Simulation summary

B2AsP (space group P-4m2), superlattice period 2 + 2 by r2SCAN -> theoretical density 4.185 g cm⁻³, mean nearest-neighbour (NN) spacing 2.007 angstrom, unit-cell parameter a 3.294 angstrom, c-axis lattice parameter 9.326 angstrom, average distance from P to its 4 nearest neighbors 1.989 angstrom, average distance from As to its 4 nearest neighbors 2.048 angstrom
AgAuPtY (space group I-4m2) by HSE06 -> formation energy per atom -0.71 eV/atom
PbSnS4 (space group P21/c) by LDA (remark: doubtful: it includes the strain energy of another functional's geometry) -> energy relative to the composition-weighted average of PbS2 and SnS2 in their Pa-3 forms -1.302 meV per atom
BiInNa2IBr5 (space group P1) by r2SCAN (remark: without LO-TO splitting) -> maximum zone-center phonon frequency (no LO-TO splitting) 160 cm-1